First-principles data

Crystal, System, Functional, Shortest bond from adsorbate Cl to surface Ir [Å]
atomic Cl adsorbed on Ir(111) precovered with 5.8 O per nm², 1.03 nm² cell, rev-vdW-DF2, 2.31